Computed values

[PBEsol] wurtzite BN(11-20), film thickness 3.8 Å: surface energy per unit area = 2.8 J m⁻²
[r2SCAN] o-HfO2(100) in Pca21, film thickness 10.4 Å (remark: doubtful: the cells may differ in a second way, such as a distortion that only some of them made, so their differences needn't come from the stated change): theoretical E_g = 4.6 eV; vs lab value: HfO2 (phase not stated): band gap 6.0 eV (gate oxide)
[PBE] indium fluoride (InF3) in R-3c: cell length c = 14.53 Å, density = 4.355 g/cm³, mean NN distance = 2.096 Å, In–neighbour distance averaged over the 6 closest atoms = 2.096 Å; vs lab value: a = 5.419, c = 14.43 Å (VF3 type), density 4.39 g/cm³ (hexagonal, 298 K)
[PBE] tin antimonide (Sn5Sb) in Cm, (010) face, film thickness 6.0 Å: surface energy per unit area = 0.2 J m⁻²